Calculated properties

Formula & Space group & Functional & Energy of mixing from NiB and CoB in the Cmcm structure [meV/atom] \\
\hline
CoNiB2 & Pm & SevenNet-l3i5 (machine-learned potential) & 23.68 \\